formula & symmetry & system & method & remark & result \\
\hline
monoclinic HfO2 & - & W_Hf–La_Hf, charge 0, spin 1/2, about C1 symmetry, nucleus: O with 3 Hf at 2.09 to 2.39 Å, 1 W at 2.17 Å and 1 O at 2.32 Å, 2.17 Å from the atom with the most spin & HSE06 & the sign means little, as η is near 1 & ¹⁷O nuclear quadrupole coupling e²Qq/h -2.47 MHz; η 0.90 \\
α-Al2O3 & R-3c & H_i–Hf_Al, charge +1, spin 1/2, about C1 symmetry, nucleus: O with 3 Al at 1.86 to 1.99 Å, 1 Hf at 2.00 Å and 1 H at 2.10 Å, 2.1 Å from the atom with the most spin, mean of 2 alike & PBEsol on HSE06 geometries & this charge is never the stable one; the sign means little, as η is near 1 & ¹⁷O nuclear quadrupole coupling e²Qq/h 2.16 MHz \\